KHgF$_3$ (R3c) by r2SCAN → density 5.65 g/cm³, energy above competing phases 14 meV/atom, cohesive energy 2.95 eV/atom
SrPdS2 (I41/amd) by G₀W₀@r2SCAN (with r2SCAN's spin-orbit coupling added) → calculated least direct gap by G0W0 with spin-orbit coupling 2.07 eV, calculated excess of the least direct gap over the band gap by G0W0 with spin-orbit coupling 0.23 eV
AlSn$_3$I$_5$Cl$_4$ (P$\bar{3}$) by r2SCAN → volume 39.1 Å³ per atom
KIr4Al3Sn (P4/nmm) by r2SCAN+rVV10 → bulk modulus 67 GPa
Cs4Sb4TeS7 (P-1) by r2SCAN+rVV10 → volume 33.5 Å³ per atom
Mo$_4$NiGe$_3$ (110) (I4/mcm), no spin by r2SCAN → surface energy 1.98 J/m²
NaRh$_3$O$_6$ (Pmm2) by r2SCAN → formation energy -1.03 eV per atom
Zr$_3$O$_3$N$_2$ (1$\bar{1}$0) (P$\bar{1}$) by r2SCAN → surface energy 1.04 J/m²
Se4O7 (P21) by G0W0 with the Bethe-Salpeter equation (from r2SCAN) → energy of the lowest direct exciton by G0W0 and the Bethe-Salpeter equation 3.01 eV, calculated binding energy of the exciton that the optical gap counts 1.07 eV
Na$_5$Bi$_4$S$_9$ (I4/mmm) by r2SCAN+rVV10 → density 4.99 g/cm³, cohesive energy 3.27 eV/atom, states at Fermi level 0.38 per eV per atom
MoCrAl$_3$Si (C2) by r2SCAN → magnetic moment 0.00 μB per atom
NaNbS6 (Cc) by r2SCAN+rVV10 → shear modulus 13 GPa, Young's modulus 33 GPa
CuAlTeS (Pmc2$_1$) by r2SCAN → magnetic moment 0.00 μB per atom
Lu$_2$Ni$_2$I (P6$_3$/mmc) by r2SCAN → shear modulus 24 GPa, Young's modulus 63 GPa
Li$_2$Mo$_3$Se$_4$ (R$\bar{3}$) by r2SCAN → formation energy -0.88 eV per atom
Ba$_6$Pt$_2$Se (C2/m) by r2SCAN+rVV10 → volume 46.4 Å³ per atom